DFT results

Crystal; Space group; Method; ρ [g/cc]; Cohesion energy [eV per atom]; DOS at the Fermi level [per eV per atom]
Ni₂RhTe₂; #11; PBE; 8.54; 4.18; 0.97